Calculations on Zr5Hg2In in I4/mmm with r²SCAN yield a shear modulus of 46 GPa and a Young's modulus of 120 GPa.
With PBEsol, we obtain for D03 Ta3W a shear modulus of 77 GPa and a Young's modulus of 208 GPa.
Calculations on RuPS in P21/c with r2SCAN+rVV10 yield a shear modulus of 131 GPa and a Young's modulus of 319 GPa.
With r²SCAN, we obtain for Dy3Ni4Si4 in Immm a shear modulus of 86 GPa and a Young's modulus of 212 GPa.
Calculations on Ti2Ge3 in Cmce with r²SCAN yield a shear modulus of 60 GPa and a Young's modulus of 153 GPa.
Calculations on LiScCr2O8 in I-4m2 with r2SCAN+U yield a shear modulus of 31 GPa and a Young's modulus of 84 GPa.
With r²SCAN, we obtain for Li3GaSiO5 in Pna21 a shear modulus of 52 GPa and a Young's modulus of 131 GPa.
Calculations on RuCu3Si8P12 in P1 with r²SCAN yield a shear modulus of 54 GPa and a Young's modulus of 139 GPa.